Compound; Case; Functional; Remark; Thermochemical threshold at 0 K [eV]
gas-phase dissociative ionization e⁻ + AlMe(OMe)2 → Al(OMe)2 + CH3⁺ + 2 e⁻; -; ωB97M-V//ωB97X-D3(BJ); not checked against measurements; 13.46
dissociative electron ionisation of an isolated CuBr molecule into Cu⁺, neutral Br and 2 outgoing electrons; -; CCSD(T)//ωB97X-D3(BJ); "not checked against measurements; includes a large, rough spin-orbit shift"; 11.02
the gas-phase dissociative electron attachment e⁻ + GeHEt3 → GeHEt2⁻ + C2H5; -; PBE0-D3(BJ)//ωB97X-D3(BJ); not checked against measurements; 1.87
the gas-phase dissociative electron attachment e⁻ + V(NMe2)2 → V(NMe2) + NMe2⁻; -; PBE0-D3(BJ)//ωB97X-D3(BJ); not checked against measurements; 2.67
formation of the SnHCl2⁺/H⁻ ion pair in electron collisions with free SnH2Cl2 molecules; -; ωB97M-V//ωB97X-D3(BJ); not checked against measurements; 10.48
gas-phase dissociative ionization e⁻ + Ir(MeCp)(CO)2 → Ir(MeCp)(CO)⁺ + CO + 2 e⁻; -; r2SCAN-D4//ωB97X-D3(BJ); not checked against measurements; 9.96
the gas-phase ion-pair formation e⁻ + Sn(vinyl)2 → Sn(vinyl)⁺ + C2H3⁻ + e⁻; -; B2GP-PLYP-D3(BJ)//ωB97X-D3(BJ); not checked against measurements; 8.91
gas-phase ion-pair production with cation rearrangement (e⁻ + C6F14 → CF3CF2CFCF2CF2CF3⁺ + F⁻ + e⁻); parent molecule: perfluorohexane; B2GP-PLYP-D3(BJ)//ωB97X-D3(BJ); not checked against measurements; 10.71
electron-impact cracking of AlFI gas to AlI⁺ + F + 2e⁻; -; r2SCAN-D4//ωB97X-D3(BJ); not checked against measurements; 13.47
the gas-phase dissociative ionization e⁻ + Bi(SH)2 → Bi(SH)⁺ + SH + 2 e⁻; -; B2GP-PLYP-D3(BJ)//ωB97X-D3(BJ); not checked against measurements; 9.69
reaction AlHFCl(g) + e⁻ → AlHCl(g) + F⁻(g); -; r2SCAN-D4//ωB97X-D3(BJ); not checked against measurements; 3.29
formation of the CF2Br⁺/H⁻ ion pair in electron collisions with free CHF2Br molecules; -; ωB97M-V//ωB97X-D3(BJ); not checked against measurements; 11.77
the gas-phase dissociative ionization e⁻ + AsClBr → AsBr⁺ + Cl + 2 e⁻; -; CCSD(T)//ωB97X-D3(BJ); not checked against measurements; 11.77
gas-phase DEA pathway from Ge(SH)4 to the fragment anion SH⁻ and its neutral counterpart Ge(SH)3; -; ωB97M-V//ωB97X-D3(BJ); not checked against measurements; 0.80
gas-phase electron-impact dissociative ionization e + CF2ICF2I → CF2I⁺ + CF2I + 2e; parent molecule: tetrafluoro-1,2-diiodoethane; r2SCAN-D4//ωB97X-D3(BJ); -; 11.43
electron-impact cracking of RuBr2(CO)4 gas to RuBr(CO)4⁺ + Br + 2e⁻; -; ωB97M-V//ωB97X-D3(BJ); not checked against measurements; 10.16
gas-phase dissociative electron attachment e⁻ + Se(SiMe3)Cl → Se(SiMe3)⁻ + Cl; -; ωB97M-V//ωB97X-D3(BJ); not checked against measurements; 0.24
gas-phase dissociative electron attachment e⁻ + InEt3 → InEt2⁻ + C2H5; -; ωB97M-V//ωB97X-D3(BJ); not checked against measurements; 1.19
the gas-phase dissociative electron attachment e⁻ + AlH(NH2) → AlH⁻ + NH2; -; B2GP-PLYP-D3(BJ)//ωB97X-D3(BJ); not checked against measurements; 2.99
the gas-phase ion-pair formation e⁻ + ZnMe(NC4H8) → Zn(NC4H8)⁺ + CH3⁻ + e⁻; ligand: pyrrolidino; ωB97M-V//ωB97X-D3(BJ); not checked against measurements; 10.23
gas-phase ion-pair formation e⁻ + Ga(OiPr) → Ga⁺ + OiPr⁻ + e⁻; -; CCSD(T)//ωB97X-D3(BJ); not checked against measurements; 8.38
reaction SiHI(g) + e⁻ → SiI(g) + H⁻(g); -; CCSD(T)//ωB97X-D3(BJ); not checked against measurements; 2.32
reaction SiHFCl2(g) + e⁻ → SiHCl2(g) + F⁻(g); -; B2GP-PLYP-D3(BJ)//ωB97X-D3(BJ); not checked against measurements; 3.23
dissociative electron ionisation of isolated GeH2(OH)2 (products: GeH2(OH), OH⁺, 2 e⁻); -; r2SCAN-D4//ωB97X-D3(BJ); not checked against measurements; 17.26
formation of the GaI⁺/F⁻ ion pair in electron collisions with free GaFI molecules; -; ωB97M-V//ωB97X-D3(BJ); not checked against measurements; 8.97
gas-phase dissociative ionization e⁻ + ZnMe2(py) → ZnMe(py) + CH3⁺ + 2 e⁻; py: pyridine; PBE0-D3(BJ)//ωB97X-D3(BJ); not checked against measurements; 12.82
electron-induced loss of a singly charged hydrogen cation from gas-phase BH2Br leaving neutral BHBr and 2 free electrons; -; r2SCAN-D4//ωB97X-D3(BJ); not checked against measurements; 17.81
gas-phase dissociative electron attachment e⁻ + Si(vinyl)Cl3 → SiCl3 + C2H3⁻; -; B2GP-PLYP-D3(BJ)//ωB97X-D3(BJ); not checked against measurements; 3.68
gas-phase dissociative electron attachment e⁻ + Se(SMe)2 → Se(SMe) + SMe⁻; -; PBE0-D3(BJ)//ωB97X-D3(BJ); not checked against measurements; 0.41
GaFCl⁻ formation by electron attachment to gas-phase GaF2Cl with loss of a neutral fluorine atom; -; r2SCAN-D4//ωB97X-D3(BJ); not checked against measurements; 2.20
gas-phase dissociative electron attachment e⁻ + SiCl2(NMe2)2 → SiCl2(NMe2) + NMe2⁻; -; r2SCAN-D4//ωB97X-D3(BJ); not checked against measurements; 3.39
gas-phase dissociative electron attachment e⁻ + AsH(iPr) → As(iPr)⁻ + H; -; CCSD(T)//ωB97X-D3(BJ); not checked against measurements; 2.02